Simulation summary

crystal & space group & case & theory & remark & result \\
\hline
wurtzite ZnO & - & As$_\text{Zn}$ center, charge +2, spin 1/2, about C3v symmetry, nucleus: Zn with 4 O at 1.94 to 2.16 Å, 3.35 Å from the atom with the most spin, mean of 3 alike & r2SCAN on HSE06 geometries & this charge is never the stable one & eQV_zz/h (⁶⁷Zn) 28.1 MHz; net unpaired spin inside the atomic Voronoi polyhedron 0.004 electrons \\
ZnGaInO$_4$ & P2/m & Sn$_\text{In}$–V$_\text{Ga}$ complex, Ga and Zn ordered in rows, charge -1, spin 1/2, on the In site with 6 O at a mean 2.19 Å, about C1 symmetry, nucleus: Zn with 4 O at 1.95 to 2.01 Å, 1.98 Å from the atom with the most spin & r2SCAN on HSE06 geometries & the sign means little, as η is near 1 & eQV_zz/h (⁶⁷Zn) -11.4 MHz \\